Relaxed structures from a DFT study of these cases:
- an N vacancy with added 2 H near the interface of Al2O3 on GaN(0001)
- an N vacancy near the interface of Al2O3 on GaN(0001)

They can include metastable forms and reference structures, such as a clean host or a free molecule. Learned potentials proposed many of the starting structures, and made any amorphous part.

A periodic cell (Al52Ga75H6N74O79, charge +3), relaxed in r2SCAN:
286
Lattice="11.4785 0 0 -0.4415 11.47 0 -0.3313 -0.3754 23.6772" pbc="T T T"
N 7.864 5.516 0.042
N 8.743 2.477 0.118
N 2.531 4.021 0.073
N 0.8 10.104 0.057
N 6.543 0.189 0.236
N 0.338 1.709 0.198
N 10.954 4.805 0.153
N 4.755 6.279 0.19
N 6.965 8.572 0.156
N 3.904 9.371 0.207
N 1.685 7.076 0.267
N 10.043 7.855 0.306
N 9.161 10.921 0.282
Ga 5.165 1.499 0.672
Ga 2.159 2.213 0.702
Ga 7.358 3.76 0.683
Ga 10.476 3.025 0.785
Ga 4.316 4.479 0.753
Ga 1.232 5.258 0.812
Ga 9.572 6.027 0.817
Ga 6.564 6.77 0.784
Ga 3.481 7.582 0.836
Ga 0.343 8.372 0.846
Ga 5.673 9.846 0.828
Ga 2.55 10.644 0.753
Ga 10.97 11.359 0.807
Ga 8.301 0.752 0.857
Ga 8.685 9.114 0.887
N 5.188 1.466 2.664
N 2.111 2.224 2.675
N 10.501 2.994 2.736
N 7.397 3.753 2.685
N 4.309 4.505 2.716
N 6.538 6.806 2.745
N 2.544 10.646 2.716
N 8.29 0.716 2.785
N 1.229 5.281 2.757
N 9.611 6.037 2.766
N 3.441 7.578 2.773
N 0.353 8.348 2.784
N 8.724 9.115 2.813
N 5.656 9.875 2.765
N 10.952 11.399 2.751
Ga 3.434 0.963 3.334
Ga 5.643 3.236 3.334
Ga 6.509 0.207 3.359
Ga 0.353 1.722 3.36
Ga 8.725 2.507 3.375
Ga 2.553 3.994 3.355
Ga 10.938 4.773 3.387
Ga 7.845 5.519 3.375
Ga 4.772 6.285 3.353
Ga 1.674 7.062 3.392
Ga 10.052 7.823 3.389
Ga 6.96 8.589 3.406
Ga 3.877 9.38 3.357
Ga 0.796 10.136 3.392
Ga 9.176 10.905 3.398
N 6.518 0.205 5.314
N 3.424 0.966 5.303
N 0.342 1.722 5.331
N 8.736 2.493 5.342
N 5.642 3.25 5.304
N 2.541 4.004 5.325
N 7.859 5.537 5.34
N 4.771 6.299 5.316
N 3.879 9.382 5.314
N 0.781 10.131 5.346
N 10.935 4.774 5.352
N 1.667 7.063 5.357
N 10.053 7.822 5.35
N 6.969 8.605 5.359
N 9.176 10.895 5.356
Ga 5.191 1.471 5.931
Ga 4.311 4.517 5.928
Ga 3.457 7.591 5.902
Ga 0.329 8.346 5.943
Ga 5.646 9.896 5.944
Ga 2.553 10.652 5.933
Ga 11.379 -0.06 5.967
Ga 8.283 0.703 5.951
Ga 2.102 2.226 5.962
Ga 10.5 2.994 5.978
Ga 7.402 3.761 5.956
Ga 1.218 5.268 5.959
Ga 9.617 6.046 5.994
Ga 6.537 6.814 5.951
Ga 8.743 9.105 5.979
N -0.095 -0.077 7.94
N 8.283 0.691 7.917
N 5.179 1.474 7.888
N 7.399 3.766 7.922
N 4.29 4.53 7.896
N 6.545 6.832 7.912
N 3.456 7.6 7.868
N 0.334 8.337 7.926
N 5.648 9.909 7.904
N 2.545 10.65 7.89
N 2.087 2.234 7.952
N 10.507 2.996 7.961
N 1.207 5.289 7.956
N 9.627 6.048 7.98
N 8.766 9.092 7.952
Ga 1.688 7.095 8.356
Ga 3.431 0.953 8.522
Ga 8.72 2.473 8.526
Ga 5.619 3.252 8.5
Ga 2.539 4.02 8.549
Ga 4.777 6.315 8.473
Ga 6.971 8.634 8.521
Ga 3.883 9.391 8.484
Ga 0.799 10.109 8.517
Ga 6.506 0.229 8.551
Ga 0.324 1.694 8.567
Ga 10.928 4.775 8.633
Ga 7.848 5.548 8.562
Ga 10.079 7.819 8.629
Ga 9.165 10.891 8.55
H 2.286 6.056 10.289
N 5.59 3.264 10.446
N 4.78 6.324 10.419
O 1.937 6.968 10.385
N 3.871 9.413 10.434
N 6.462 0.287 10.523
N 3.401 0.941 10.49
N 8.691 2.454 10.473
N 7.818 5.549 10.542
N 6.947 8.679 10.474
N 0.826 10.058 10.467
N 9.167 10.884 10.522
N 0.307 1.648 10.601
N 2.523 4.064 10.561
N 10.868 4.726 10.648
N 10.089 7.799 10.639
Ga 7.36 3.733 11.037
Ga 2.11 2.203 11.064
Ga 10.399 2.901 11.139
Ga 4.358 4.567 11.08
Ga 6.516 6.871 11.08
Ga 3.65 7.684 11.105
Ga 8.691 9.128 11.141
Ga 5.625 9.975 11.093
Ga 2.55 10.628 11.107
Ga -0.546 11.288 11.115
Ga 8.246 0.692 11.194
Ga 5.11 1.54 11.172
Ga 9.529 6.03 11.31
Ga 0.085 8.64 11.52
Ga 1.067 4.911 11.575
H 8.31 0.604 12.732
O 7.248 3.313 12.849
O -0.256 10.112 12.844
O 1.865 2.363 12.918
O 4.783 4.774 12.921
O 6.48 7.356 12.864
O 3.824 7.553 12.918
O 5.257 10.065 12.901
O 4.612 1.972 12.988
O 8.92 8.931 12.986
O 2.486 10.665 12.982
O 10.322 2.812 13.094
O 0.678 7.653 13.132
O 9.034 6.148 13.153
Al 8.021 7.594 13.722
H 1.11 8.307 13.724
Al 5.585 3.314 13.767
Al 0.983 5.955 13.778
Al 5.253 8.463 13.845
Al 0.385 2.362 13.897
Al 8.627 2.901 13.917
Al 4.09 6.081 13.888
Al 4.031 10.946 14.009
Al 10.278 9.218 14.24
Al 1.105 10.928 14.156
O 0.118 0.661 14.341
Al 3.054 2.23 14.304
O 2.487 5.971 14.699
O 8.594 1.356 14.845
O -0.241 5.318 14.839
Al 9.418 5.759 14.914
O 6.892 8.624 14.877
O 2.973 0.523 15.016
O 4.143 3.497 15.008
O 4.246 9.481 15.01
O 5.433 0.579 15.053
O 8.973 4.061 15.139
O 5.01 6.874 15.12
O 9.609 7.691 15.108
O 6.684 3.002 15.205
O 0.58 9.514 15.171
Al 10.096 0.553 15.321
O 1.438 2.741 15.29
O 9.329 10.318 15.305
Al 6.961 1.203 15.635
O 7.524 5.997 15.609
Al 7.838 9.65 15.992
Al 6.448 7.315 16.167
Al 7.467 4.27 16.264
Al 2.532 6.524 16.412
Al 4.535 0.866 16.625
O 10.625 1.603 16.642
Al -0.072 5.287 16.626
O 7.091 11.083 16.554
Al 4.318 3.942 16.729
O 2.665 8.24 16.726
Al 4.098 9.216 16.709
O 0.804 6.788 16.785
Al 0.85 2.245 16.881
O 9.762 5.87 16.921
Al 0.924 8.816 16.857
Al 9.536 7.635 17.106
O 7.897 8.278 17.105
O 6.154 1.513 17.267
O 3.761 2.352 17.316
O 5.916 4.534 17.338
O 3.182 5.202 17.371
O 5.322 8.083 17.382
O 10.692 8.931 17.417
O 0.275 3.81 17.5
O 4.014 10.789 17.524
O 8.562 3.829 17.706
Al 9.607 2.45 17.888
Al 7.135 0.385 18.104
O 1.581 1.421 18.234
O 1.518 9.771 18.416
O 8.621 1.135 18.548
Al 9.064 5.349 18.708
O 9.655 7.198 18.986
Al 3.331 2.321 19.078
Al 5.067 7.691 19.099
Al 10.311 9.387 19.104
Al 1.592 -0.079 19.208
Al 5.889 4.649 19.19
O 5.949 10.829 19.306
O -0.595 11.082 19.267
O 10.608 2.261 19.351
Al 0.332 3.565 19.443
O 2.164 3.7 19.409
O 10.699 4.993 19.444
Al 2.918 5.352 19.391
O 4.637 6.013 19.377
O 1.636 6.648 19.427
O 3.736 8.826 19.431
O 8.71 10.151 19.353
Al 4.143 10.647 19.447
O 3.434 0.568 19.625
Al 9.907 0.557 19.655
O 4.841 3.267 19.665
O 7.536 5.191 19.68
Al 1.927 8.447 19.661
Al -0.237 6.696 19.847
O 6.504 8.113 19.946
Al 7.154 9.69 19.881
O 0.085 8.512 20.074
O 1.601 -0.311 21.126
O 6.753 2.097 21.318
O 0.519 3.656 21.323
O 3.045 5.174 21.311
O 9.342 0.68 21.369
O 3.995 10.607 21.366
O 3.397 2.293 21.507
O 5.806 4.792 21.522
O 2.027 8.631 21.479
Al 5.263 2.953 21.566
O 8.97 3.879 21.582
O 10.768 6.339 21.574
O 7.273 9.772 21.644
Al 3.171 0.452 21.696
Al 7.603 5.15 21.66
O 8.021 6.935 21.721
O 4.83 7.645 21.737
O 10.041 9.293 21.757
Al 0.477 9.592 21.801
Al 8.352 2.163 21.917
Al 2.238 3.667 21.861
Al 6.635 8.088 21.903
Al 10.598 4.548 21.967
Al 4.482 5.906 22.015
Al 3.653 8.989 22.037
Al 8.784 10.521 22.14
Al 9.619 7.556 22.162
H 6.249 -0.22 22.892
H -0.02 1.316 22.854
H 1.356 6.73 22.924
N 5.266 2.879 23.638
N 3.094 0.529 23.653

A periodic cell (Al52Ga75H6N74O79, charge +3), relaxed in r2SCAN:
286
Lattice="11.4785 0 0 -0.4415 11.47 0 -0.3313 -0.3754 23.6772" pbc="T T T"
N 7.861 5.517 0.04
N 8.741 2.477 0.12
N 2.53 4.02 0.083
N 0.802 10.107 0.056
N 6.541 0.188 0.24
N 0.338 1.708 0.203
N 10.955 4.806 0.153
N 4.756 6.279 0.184
N 6.963 8.575 0.157
N 3.903 9.373 0.204
N 1.685 7.076 0.267
N 10.043 7.857 0.306
N 9.161 10.921 0.286
Ga 5.165 1.5 0.679
Ga 2.16 2.211 0.71
Ga 7.357 3.759 0.688
Ga 10.476 3.025 0.787
Ga 4.318 4.48 0.758
Ga 1.231 5.257 0.818
Ga 9.572 6.028 0.818
Ga 6.561 6.771 0.785
Ga 3.482 7.582 0.836
Ga 0.344 8.372 0.847
Ga 5.669 9.845 0.835
Ga 2.551 10.643 0.761
Ga 10.97 11.358 0.813
Ga 8.299 0.751 0.861
Ga 8.684 9.114 0.891
N 5.186 1.458 2.671
N 2.112 2.216 2.682
N 10.5 2.986 2.737
N 7.396 3.745 2.688
N 4.309 4.5 2.723
N 6.533 6.8 2.747
N 2.544 10.637 2.725
N 8.287 0.708 2.789
N 1.229 5.274 2.761
N 9.609 6.03 2.767
N 3.439 7.572 2.774
N 0.353 8.342 2.784
N 8.722 9.107 2.816
N 5.65 9.868 2.772
N 10.953 11.39 2.756
Ga 3.434 0.954 3.344
Ga 5.642 3.228 3.34
Ga 6.507 0.199 3.367
Ga 0.354 1.714 3.366
Ga 8.726 2.498 3.38
Ga 2.551 3.987 3.365
Ga 10.939 4.763 3.391
Ga 7.841 5.512 3.374
Ga 4.766 6.28 3.364
Ga 1.673 7.055 3.398
Ga 10.053 7.816 3.393
Ga 6.957 8.582 3.41
Ga 3.874 9.368 3.373
Ga 0.795 10.126 3.402
Ga 9.175 10.899 3.402
N 6.516 0.189 5.323
N 3.423 0.951 5.313
N 0.345 1.706 5.334
N 8.737 2.477 5.347
N 5.641 3.233 5.311
N 2.538 3.989 5.334
N 7.851 5.522 5.337
N 4.759 6.29 5.33
N 3.872 9.362 5.334
N 10.937 4.757 5.354
N 1.663 7.047 5.359
N 10.054 7.809 5.354
N 6.964 8.592 5.362
N 0.781 10.113 5.355
N 9.175 10.884 5.358
Ga 5.19 1.453 5.943
Ga 4.31 4.5 5.934
Ga 3.436 7.573 5.933
Ga 2.549 10.64 5.948
Ga 11.38 -0.075 5.972
Ga 8.281 0.687 5.961
Ga 2.102 2.211 5.977
Ga 10.504 2.975 5.984
Ga 7.403 3.744 5.959
Ga 1.217 5.258 5.973
Ga 9.613 6.026 5.982
Ga 6.531 6.8 5.951
Ga 0.334 8.326 5.963
Ga 8.74 9.093 5.975
Ga 5.64 9.88 5.956
N -0.093 -0.099 7.939
N 8.281 0.669 7.929
N 5.182 1.449 7.903
N 7.405 3.741 7.925
N 4.297 4.506 7.901
N 6.536 6.813 7.911
N 3.424 7.574 7.916
N 0.336 8.31 7.945
N 8.756 9.079 7.943
N 5.638 9.889 7.921
N 2.543 10.637 7.907
N 2.091 2.212 7.965
N 10.516 2.966 7.964
N 1.205 5.263 7.968
N 9.616 6.017 7.959
Ga 3.433 0.937 8.546
Ga 8.733 2.449 8.532
Ga 5.627 3.226 8.501
Ga 4.769 6.292 8.465
Ga 1.664 7.045 8.464
Ga 6.967 8.613 8.521
Ga 3.871 9.375 8.501
Ga 0.795 10.094 8.53
Ga 6.508 0.207 8.575
Ga 0.331 1.662 8.593
Ga 2.544 4.004 8.566
Ga 10.921 4.751 8.626
Ga 7.841 5.528 8.554
Ga 10.058 7.79 8.589
Ga 9.173 10.873 8.557
N 4.752 6.315 10.416
N 3.413 0.923 10.526
N 8.732 2.439 10.481
N 5.614 3.238 10.452
N 7.803 5.534 10.535
O 1.698 7.075 10.512
N 6.962 8.649 10.47
N 3.852 9.367 10.465
N 0.83 10.027 10.489
N 9.18 10.86 10.517
N 6.467 0.254 10.561
N 0.322 1.595 10.62
N 2.551 4.017 10.553
N 10.902 4.736 10.632
N 10.091 7.754 10.591
Ga 7.391 3.71 11.017
Ga 4.358 4.545 11.045
Ga 3.509 7.593 10.981
Ga 2.103 2.199 11.079
Ga 10.464 2.906 11.124
Ga 6.495 6.855 11.075
Ga 8.734 9.095 11.104
Ga 5.627 9.921 11.103
Ga 2.546 10.614 11.131
Ga 8.276 0.667 11.198
Ga 5.118 1.529 11.19
Ga 0.325 8.33 11.206
Ga -0.542 11.209 11.198
Ga 9.529 6.004 11.283
Ga 1.195 5.133 11.401
H 8.358 0.603 12.739
O 7.328 3.302 12.846
O 4.917 4.814 12.841
O 1.908 2.335 12.939
O 6.458 7.354 12.858
O 3.734 7.458 12.925
O 5.231 9.974 12.907
O -0.279 10.286 12.918
O 4.628 2.069 13.044
O 8.896 8.943 12.951
O 2.491 10.683 13.031
O 10.389 2.824 13.091
O 9.019 6.153 13.129
O 0.684 7.706 13.105
H 2.981 7.883 13.364
Al 5.697 3.369 13.703
Al 0.961 5.98 13.723
Al 8.02 7.601 13.7
H 0.88 8.403 13.783
Al 0.442 2.402 13.915
Al 8.728 2.901 13.881
Al 5.293 8.392 13.882
Al 4.055 10.897 14.02
Al 4.101 5.722 14.116
Al 1.035 10.939 14.115
Al 10.237 9.27 14.16
Al 3.113 2.317 14.3
O 0.177 0.744 14.485
O 2.434 6.042 14.724
O -0.254 5.346 14.812
O 8.612 1.398 14.855
O 4.114 3.865 14.944
Al 9.4 5.774 14.891
O 6.886 8.619 14.884
O 5.526 0.498 15.002
O 4.197 9.4 14.995
O 3.104 0.628 15.08
O 8.962 4.067 15.121
O 5.024 6.83 15.096
O 9.592 7.72 15.074
O 0.596 9.507 15.148
O 6.604 3.027 15.231
O 1.495 2.838 15.295
O 9.323 10.344 15.276
Al 10.102 0.579 15.362
Al 6.979 1.216 15.628
O 7.523 5.999 15.579
Al 7.85 9.656 15.989
Al 6.459 7.303 16.179
Al 7.469 4.279 16.256
Al 4.505 0.847 16.528
Al 2.459 6.541 16.455
Al -0.103 5.296 16.603
O 7.151 11.105 16.572
O 10.617 1.635 16.679
Al 4.349 4.023 16.741
Al 4.079 9.201 16.718
O 0.744 6.809 16.816
O 2.633 8.246 16.755
Al 0.853 2.277 16.855
O 9.735 5.884 16.895
Al 0.903 8.852 16.854
Al 9.544 7.652 17.09
O 7.896 8.277 17.099
O 6.132 1.496 17.235
O 3.791 2.407 17.211
O 5.937 4.597 17.357
O 3.182 5.246 17.388
O 5.31 8.067 17.372
O 10.671 8.976 17.401
O 0.269 3.834 17.489
O 4.01 10.791 17.489
O 8.559 3.848 17.701
Al 9.601 2.475 17.915
Al 7.131 0.408 18.101
O 1.62 1.441 18.185
O 1.508 9.799 18.408
O 8.602 1.173 18.584
Al 9.06 5.372 18.702
Al 3.329 2.333 18.981
O 9.66 7.209 18.964
Al 5.065 7.702 19.1
Al 10.313 9.42 19.095
Al 1.597 -0.048 19.195
Al 5.891 4.667 19.221
O 5.944 10.841 19.294
O -0.593 11.117 19.255
O 10.62 2.279 19.363
Al 0.336 3.59 19.439
O 2.168 3.704 19.383
O 10.695 5.008 19.434
Al 2.918 5.361 19.404
O 4.635 6.029 19.397
O 1.639 6.661 19.431
O 3.734 8.845 19.407
O 8.713 10.174 19.359
Al 4.138 10.669 19.424
O 3.439 0.599 19.596
O 4.826 3.273 19.632
Al 1.924 8.466 19.65
Al 9.904 0.577 19.664
O 7.545 5.205 19.689
Al -0.237 6.711 19.836
O 6.505 8.13 19.939
Al 7.152 9.71 19.881
O 0.082 8.53 20.057
O 1.606 -0.291 21.116
O 6.751 2.109 21.312
O 0.531 3.68 21.317
O 3.044 5.173 21.312
O 3.987 10.622 21.349
O 9.345 0.69 21.378
O 3.413 2.301 21.536
O 5.804 4.79 21.502
O 2.027 8.649 21.467
Al 5.253 2.948 21.564
O 8.973 3.884 21.584
O 10.766 6.35 21.565
O 7.272 9.783 21.643
Al 3.174 0.468 21.7
Al 7.607 5.155 21.663
O 8.02 6.945 21.722
O 4.828 7.657 21.73
O 10.045 9.303 21.755
Al 0.481 9.61 21.799
Al 8.349 2.171 21.92
Al 2.245 3.666 21.874
Al 6.635 8.099 21.902
Al 10.603 4.557 21.967
Al 4.482 5.913 22.008
Al 3.651 9.004 22.035
Al 8.785 10.528 22.144
Al 9.62 7.565 22.162
H 6.248 -0.221 22.897
H -0.018 1.313 22.859
H 1.355 6.726 22.924
N 5.268 2.881 23.644
N 3.094 0.527 23.659

A periodic cell (Al52Ga75H6N74O79, charge +3), relaxed in r2SCAN:
286
Lattice="11.4785 0 0 -0.4415 11.47 0 -0.3313 -0.3754 23.6772" pbc="T T T"
N 7.865 5.511 0.04
N 0.803 10.1 0.047
N 8.745 2.472 0.117
N 2.533 4.016 0.093
N 10.959 4.804 0.149
N 6.547 0.182 0.235
N 0.345 1.703 0.202
N 4.759 6.272 0.186
N 6.968 8.568 0.157
N 3.91 9.371 0.199
N 1.687 7.07 0.268
N 10.045 7.852 0.303
N 9.161 10.914 0.279
Ga 5.172 1.493 0.668
Ga 2.167 2.205 0.707
Ga 7.363 3.754 0.678
Ga 2.552 10.634 0.746
Ga 10.478 3.021 0.772
Ga 4.32 4.476 0.758
Ga 1.233 5.252 0.816
Ga 9.574 6.025 0.808
Ga 6.566 6.766 0.777
Ga 3.486 7.582 0.82
Ga 0.344 8.369 0.836
Ga 5.675 9.841 0.828
Ga 10.971 11.348 0.796
Ga 8.304 0.746 0.852
Ga 8.687 9.108 0.884
N 5.195 1.451 2.662
N 2.115 2.214 2.695
N 10.5 2.984 2.726
N 7.405 3.744 2.682
N 4.31 4.499 2.738
N 6.539 6.799 2.741
N 2.544 10.628 2.714
N 10.954 11.383 2.743
N 8.292 0.706 2.784
N 1.233 5.271 2.772
N 9.61 6.03 2.76
N 3.441 7.574 2.761
N 0.352 8.342 2.776
N 8.725 9.105 2.812
N 5.653 9.866 2.769
Ga 3.446 0.939 3.319
Ga 0.343 1.705 3.341
Ga 5.656 3.218 3.317
Ga 4.772 6.293 3.342
Ga 6.515 0.194 3.361
Ga 8.728 2.495 3.372
Ga 2.553 3.985 3.363
Ga 10.93 4.76 3.373
Ga 7.844 5.511 3.368
Ga 1.677 7.065 3.378
Ga 10.055 7.815 3.387
Ga 6.961 8.582 3.404
Ga 3.877 9.368 3.365
Ga 0.796 10.124 3.393
Ga 9.177 10.895 3.394
N 6.52 0.189 5.319
N 3.442 0.929 5.289
N 0.324 1.695 5.31
N 8.743 2.476 5.342
N 5.663 3.22 5.289
N 10.923 4.756 5.339
N 7.849 5.524 5.334
N 4.768 6.314 5.311
N 1.666 7.066 5.34
N 10.056 7.809 5.349
N 3.874 9.359 5.33
N 0.782 10.116 5.349
N 2.543 3.988 5.4
N 6.966 8.598 5.356
N 9.173 10.884 5.351
Ga 5.198 1.449 5.939
Ga 2.087 2.136 5.892
Ga 4.382 4.521 5.857
Ga 1.177 5.307 5.914
Ga 3.436 7.578 5.937
Ga 11.373 -0.086 5.974
Ga 8.283 0.687 5.961
Ga 10.503 2.976 5.983
Ga 7.417 3.743 5.958
Ga 9.606 6.032 5.985
Ga 6.541 6.812 5.95
Ga 0.33 8.335 5.967
Ga 8.741 9.096 5.972
Ga 5.642 9.882 5.955
Ga 2.55 10.626 5.951
N -0.092 -0.098 7.938
N 8.279 0.677 7.928
N 5.177 1.46 7.899
N 2.081 2.161 7.909
N 7.408 3.746 7.922
N 4.349 4.523 7.852
N 6.536 6.821 7.909
N 3.416 7.577 7.917
N 0.337 8.305 7.938
N 8.756 9.085 7.933
N 5.633 9.898 7.917
N 2.537 10.637 7.909
N 10.522 2.976 7.962
Ga 2.567 3.963 7.968
N 1.207 5.276 7.959
N 9.624 6.015 7.956
Ga 8.734 2.456 8.539
Ga 5.64 3.225 8.514
Ga 4.77 6.317 8.476
Ga 1.662 7.065 8.513
Ga 6.97 8.627 8.521
Ga 3.869 9.381 8.512
Ga 6.506 0.213 8.58
Ga 3.441 0.928 8.557
Ga 0.316 1.661 8.6
Ga 7.844 5.537 8.56
Ga 10.056 7.795 8.598
Ga 0.788 10.085 8.555
Ga 9.171 10.875 8.564
Ga 10.92 4.754 8.655
H 2.328 4.46 9.897
N 4.739 6.345 10.419
N 3.395 0.956 10.528
N 8.729 2.457 10.482
N 5.602 3.265 10.458
N 7.791 5.548 10.531
O 1.679 7.091 10.547
N 6.955 8.677 10.462
N 3.841 9.388 10.468
N 0.814 10.018 10.499
N 9.175 10.88 10.515
N 6.451 0.276 10.56
N 0.317 1.623 10.608
N 10.067 7.765 10.562
N 10.904 4.759 10.655
N 2.526 4.103 10.83
Ga 7.393 3.728 11.033
Ga 3.483 7.62 11.007
Ga 2.079 2.206 11.113
Ga 10.457 2.928 11.142
Ga 4.406 4.596 11.109
Ga 6.497 6.886 11.074
Ga 8.734 9.109 11.109
Ga 5.618 9.937 11.109
Ga 2.522 10.626 11.145
Ga 8.269 0.679 11.199
Ga 5.106 1.553 11.213
Ga -0.543 11.227 11.214
Ga 9.513 6.035 11.303
Ga 0.258 8.35 11.336
Ga 1.083 5.243 11.612
H 8.331 0.615 12.736
O 6.471 7.38 12.847
O 7.33 3.319 12.856
O 4.924 4.863 12.885
O 3.697 7.489 12.935
O 8.969 8.913 12.932
O 5.235 9.97 12.909
O -0.246 10.379 12.901
O 4.626 2.123 13.042
O 1.904 2.39 12.961
O 2.512 10.742 13.034
O 10.389 2.85 13.09
O 8.974 6.122 13.138
O 0.234 7.813 13.175
H 2.976 7.95 13.396
Al 5.702 3.401 13.73
Al 8.047 7.624 13.687
Al 0.812 6.245 13.83
Al 0.438 2.454 13.946
Al 8.731 2.895 13.894
Al 5.306 8.392 13.892
Al 4.065 10.895 14.024
Al 4.048 5.758 14.149
Al 10.466 9.095 14.086
Al 1.036 10.957 14.117
Al 3.106 2.351 14.329
O 0.207 0.794 14.493
O 2.376 6.133 14.738
O 8.644 1.371 14.828
O -0.302 5.342 14.847
Al 9.353 5.756 14.914
O 6.913 8.611 14.877
O 5.564 0.476 14.979
O 4.097 3.905 14.96
O 4.19 9.393 14.996
O 3.151 0.678 15.101
O 5.032 6.851 15.085
O 9.581 7.662 15.104
O 6.604 3.007 15.24
O 8.955 4.039 15.155
O 0.634 9.635 15.24
O 9.417 10.264 15.195
Al 10.132 0.508 15.331
O 1.5 2.866 15.33
Al 7.016 1.18 15.607
O 7.502 5.961 15.622
Al 7.948 9.629 15.941
Al 6.479 7.311 16.181
Al 7.46 4.247 16.293
Al 4.53 0.845 16.51
Al 2.401 6.548 16.493
O 7.235 11.081 16.539
Al -0.142 5.257 16.625
O 10.61 1.567 16.687
Al 4.07 9.186 16.716
Al 4.337 4.034 16.756
O 2.608 8.248 16.808
Al 0.831 2.237 16.856
O 0.703 6.759 16.865
Al 0.915 8.968 16.88
O 9.703 5.857 16.958
Al 9.568 7.638 17.094
O 7.918 8.276 17.099
O 6.165 1.449 17.215
O 3.82 2.406 17.221
O 5.927 4.57 17.381
O 3.172 5.255 17.401
O 5.312 8.059 17.371
O 10.684 8.971 17.43
O 0.209 3.781 17.506
O 4.01 10.785 17.479
O 8.55 3.809 17.733
Al 9.614 2.445 17.915
Al 7.169 0.357 18.069
O 1.624 1.437 18.197
O 1.53 9.828 18.445
O 8.605 1.151 18.596
Al 9.062 5.355 18.712
Al 3.327 2.326 18.972
O 9.679 7.226 19.001
Al 5.069 7.691 19.095
Al 10.3 9.384 19.122
Al 1.589 -0.041 19.223
Al 5.89 4.654 19.231
O 5.949 10.817 19.27
O -0.594 11.09 19.285
O 10.619 2.253 19.383
Al 0.331 3.566 19.443
O 2.165 3.698 19.384
Al 2.917 5.354 19.407
O 4.635 6.02 19.413
O 1.651 6.659 19.45
O 3.747 8.839 19.42
O 8.709 10.162 19.383
Al 4.141 10.669 19.406
O 10.697 4.997 19.466
O 3.446 0.603 19.613
Al 9.902 0.555 19.672
O 4.822 3.265 19.651
O 7.545 5.199 19.7
Al 1.939 8.464 19.655
Al -0.22 6.706 19.842
O 6.508 8.108 19.943
Al 7.146 9.691 19.878
O 0.104 8.531 20.08
O 1.61 -0.285 21.134
O 6.747 2.102 21.328
O 0.535 3.657 21.327
O 3.043 5.164 21.322
O 4.003 10.624 21.349
O 9.341 0.68 21.387
O 5.806 4.782 21.511
O 2.042 8.651 21.474
O 3.417 2.298 21.558
Al 5.249 2.943 21.558
O 8.976 3.877 21.589
O 10.784 6.348 21.578
O 7.259 9.774 21.645
Al 3.186 0.465 21.693
Al 7.609 5.147 21.657
O 8.025 6.935 21.728
O 4.835 7.648 21.741
O 10.04 9.293 21.753
Al 0.486 9.6 21.784
Al 8.351 2.162 21.914
Al 2.246 3.657 21.877
Al 6.637 8.086 21.899
Al 10.608 4.553 21.953
Al 4.484 5.906 22.003
Al 3.667 9.005 22.024
Al 8.777 10.515 22.134
Al 9.625 7.557 22.155
H 6.254 -0.229 22.891
H -0.004 1.309 22.858
H 1.351 6.714 22.924
N 3.099 0.522 23.663
N 5.271 2.878 23.654
